Computed values

[HSE06] Cs3RbS2 in P-4m2, tetragonal, at 0.5 GPa (remark: without LO-TO splitting): highest Γ-point phonon frequency = 180 cm-1
[r²SCAN] SrLaNi2Sb2 in P-3m1 (remark: without LO-TO splitting): highest Γ-point phonon frequency = 217 cm-1